Computed values

RuAl(110) on RuO2(101) (rutile structure) by r²SCAN+rVV10 => spacing 1.25 Å
Hf(0001) on C(0001) (graphite structure) by r²SCAN+rVV10 => spacing 2.13 Å
Au(001) on Y2O3(110) (bixbyite structure) by r²SCAN+rVV10 => spacing 2.33 Å
Ga(010)–BaO-terminated BaZrO₃(001) (cubic perovskite structure) interface by r²SCAN+rVV10 => spacing 2.34 Å
Pd(111) on Sc2O3(110) (bixbyite structure) by r²SCAN+rVV10 => spacing 1.96 Å
RuAl(110)–SnO(001) (litharge structure) interface by r²SCAN+rVV10 => spacing 2.39 Å
CuZn(110)–Y₂SiO₅(001) (X2 oxyorthosilicate structure) interface by r²SCAN+rVV10 => spacing 2.44 Å
Fe(110)–Sc₂Si₂O₇(111) (thortveitite structure) interface by r²SCAN+rVV10 => spacing 1.43 Å
Cu(111)–TiSi₂(010) (C54 structure) interface by r²SCAN+rVV10 => spacing 1.69 Å
Sn(100) on Ca-ended CaZrO3(010) (orthorhombic perovskite structure) by r²SCAN+rVV10 => spacing 2.63 Å
Cr(110)–N-terminated MoN(112̄0) (δ-MoN structure) interface by r²SCAN+rVV10 => spacing 0.83 Å
Pt(001)–TaN(101̄0) (tungsten carbide structure) interface by r²SCAN+rVV10 => spacing 1.95 Å
Pt3Sn(111) on Zr-ended SrZrO3(010) (orthorhombic perovskite structure) by r²SCAN+rVV10 => spacing 2.27 Å
Rh(001)–CaWO₄(112) (scheelite structure) interface by r²SCAN+rVV10 => spacing 1.40 Å
La(111)–SrHfO₃(001) (orthorhombic perovskite structure) interface by r²SCAN+rVV10 => spacing 1.65 Å
Al(111)–HfO₂(101) (tetragonal zirconia structure) interface by r²SCAN+rVV10 => spacing 2.15 Å
Mg(0001) on MgO(001) (rock salt structure) by r²SCAN+rVV10 => spacing 2.91 Å
Tl(0001)–ZrO₂(1̄11) (baddeleyite structure) interface by r²SCAN+rVV10 => spacing 2.25 Å
Zr(0001)–CaF₂(110) (fluorite structure) interface by r²SCAN+rVV10 => spacing 2.44 Å
W(110)–LiTaO₃(101̄0) (lithium niobate structure) interface by r²SCAN+rVV10 => spacing 1.27 Å
Bi(0001)–Ti-terminated PbTiO₃(100) (tetragonal perovskite structure) interface by r²SCAN+rVV10 => spacing 2.89 Å
V(110) on LiCl(001) (rock salt structure) by r²SCAN+rVV10 => spacing 2.21 Å
Ga(010) on AlF3(10−10) (rhombohedral trifluoride structure) by r²SCAN+rVV10 => spacing 2.33 Å
CuPd(110)–YF₃(111) (β-YF3 structure) interface by r²SCAN+rVV10 => spacing 1.96 Å
Cu(111)–AlN(101̄0) (wurtzite structure) interface by r²SCAN+rVV10 => spacing 2.09 Å
Nb(110)–Al₂O₃(011̄2) (corundum structure) interface by r²SCAN+rVV10 => spacing 2.05 Å
Pd(001) on SiC(11−20) (4H structure) by r²SCAN+rVV10 => spacing 1.93 Å
W(110)–CaF₂(110) (fluorite structure) interface by r²SCAN+rVV10 => spacing 2.29 Å
Ga(010)–HfSiO₄(101) (zircon structure) interface by r²SCAN+rVV10 => spacing 2.46 Å
In(101)–BN(0001) (layered boron nitride structure) interface by r²SCAN+rVV10 => spacing 3.74 Å
Fe(110)–Ta₃N₅(110) (pseudobrookite structure) interface by r²SCAN+rVV10 => spacing 1.49 Å
W(110) on Al2O3(100) (β-gallia structure) by r²SCAN+rVV10 => spacing 2.43 Å